Simulation summary

Crystal; System; Theory; Remark; Transition level above valence band of amorphous In2O3 (+6/+5) [eV]
near-interface N_O plus H in an a-HfO2/a-In2O3 stack; a-In2O3 side of interface 1, d = 5.5 Å; TASK; "one site in one model; one charge is only metastable; the passivant doesn't stay bonded at the defect; a nearby site is lower; a lower state of another sort isn't counted; includes a wider rearrangement of the stack; an unsure charge correction; the same calculation in HSE06 missed its lab check"; 3.36